Computed values

| crystal | system | method | remark | segregation energy from a substitutional site in bulk NiSi (negative if bound) (most stable site) [eV] |
|---|---|---|---|---|
| MnP-type NiSi with S substituted on Si sites at the (101) twin boundary | 1 solute atom per 1.01 nm² | DFT-PBEsol | not checked against measurements | -0.30 |